crystal; symmetry; theory; remark; net magnetic moment μ [μB per atom]
AlMo6S8; P1, no. 1; r2SCAN; -; 0.00
BiO6SbSr; P312, no. 149; r2SCAN+rVV10; -; 0.00
Al3La2Si; Pmm2, no. 25; r2SCAN; -; 0.00
magnesium pyrovanadate; C2/m, no. 12; r2SCAN+rVV10; -; 0.00
PdReZr2; Fm-3m, no. 225; r2SCAN+rVV10; -; 0.00
Ca2I6Pb; P-31m, no. 162; rev-vdW-DF2; -; 0.00
LaCoCu; P-6m2; PBE; -; 0.00
Be2DySi2; I4/mmm, no. 139; r2SCAN; 4f moments left out; 0.00
IrPS; P213, no. 198; r2SCAN; -; 0.00
PPd4PtSn; P4/nmm, no. 129; r2SCAN; -; 0.00
La2O2Sb; I4/mmm, no. 139; r2SCAN+rVV10; -; 0.00
Cl12Na2Tb2Th; P1, no. 1; r2SCAN+rVV10; 4f moments left out; 0.00